{"formula": "Hf₃Zr₃MnInBi", "sg": "P3", "case": "2 + 2 superlattice", "xc": "v2-sregTM", "density of states within about 0.4 eV of the Fermi level [states/eV per atom]": 1.001}
{"formula": "L12 TiCo₃", "xc": "LDA", "magnetic moment [μB per atom]": 0.00}
{"formula": "NiAgIn₄", "sg": "P4/nbm", "case": "1 + 1 superlattice", "xc": "LAK", "remark": "doubtful: it includes the strain energy of another functional's geometry", "formation energy [eV per atom]": 0.03}
{"formula": "HfLi₂Au₂Hg", "sg": "Cm", "xc": "PET-MAD-S 1.6 (machine-learned potential)", "formation energy [eV per atom]": -0.34}